Calculated properties

DFT-LDA run on monoclinic BaC₂ (barium dicarbide) (space group C2/m) finished: E_f = 0.21 eV atom⁻¹; vs lab value: BaC2 (I4/mmm): formation enthalpy -18 kcal/mol (298 K)